DFT results

Within r2SCAN, V_Ni⁰ in Ge₂LaNi₂Zr (P3̄m1) (24 atoms/cell) is found to have a mean outward relaxation of the nearest neighbours around the defect of 0.012 Å and a largest displacement magnitude among host-lattice atoms of 0.227 Å.
A neutral Ta-on-Hf antisite (site 6 of 7) in Hf7TaC6N2 (Cm) (48-atom cell) was studied in r2SCAN, where its mean outward relaxation of the nearest neighbours around the defect equals -0.041 Å and its largest displacement magnitude among host-lattice atoms equals 0.048 Å.
Within r2SCAN, V_Ca⁰ in Ca₂Cu₃Ge (P6₃/mmc) (36 atoms/cell) is found to have a mean outward relaxation of the nearest neighbours around the defect of -0.027 Å and a largest displacement magnitude among host-lattice atoms of 0.493 Å.
V_N⁰ (site 3 of 3) in AsB₆N₃P₂ (P3m1) (48 atoms/cell) was studied in r2SCAN (remark: doubtful: the result may have an error that comes from the set-up or the analysis), where its mean outward relaxation of the nearest neighbours around the defect equals 0.073 Å.